Calculated properties

formula	system	functional	remark	result
Si–O bond cleavage in SiF₃-OAs(OH)₂ (a cluster model of As-doped oxide) by HF₂⁻ in aqueous solution	3 added explicit waters, c(etchant) = 1 mol/L, along the associative path	ωB97M-V/SMD//B3LYP-D4	this method missed its lab check	Gibbs free energy of the reactant complex relative to the separated reactants at 25 °C 17.4 kJ mol⁻¹; Gibbs energy of activation for TS1 measured from the separated reactants (Si-O formation and H transfer, 25 °C) 18.8 kJ mol⁻¹; ΔG(INT1, adduct) at 25 °C relative to separated reactants 8.1 kJ mol⁻¹; ΔG(TS2, Si–F formation + H transfer) vs. separated reactants at 25 °C 29.9 kJ mol⁻¹; Gibbs free energy of the second intermediate (adduct) relative to the separated reactants at 25 °C -20.2 kJ mol⁻¹; Gibbs free energy of TS3 (Si-O bond cleavage) relative to the separated reactants at 25 °C 0.5 kJ mol⁻¹
the reaction CH3CH(CH3)NC(CH3)(O)NCH(CH3)CH3* → iPr-amd* + O* on Co(0001)	iPr-amd: N,N'-diisopropylacetamidinate	harmonic transition-state theory on RPBE//rev-vdW-DF2	-	log10 k_f(200 °C) in s⁻¹ 12.7; log10 k_f(300 °C) in s⁻¹ 12.8; log10 k_f(400 °C) in s⁻¹ 13.0; log10 of the reverse reaction rate per site in s⁻¹ at unit coverages and 300 °C -2.5